First-principles data

[LAK on r2SCAN geometries] InGaZnO4 in a low-density amorphous state at 4.75 g/cm³, Zn atom (bonded to 3 O at 1.87 to 1.91 Å), pristine structure from quench run 2 (remark: such values missed their lab check; a learned potential made the glass): C_Q(⁶⁷Zn) = 56.6 MHz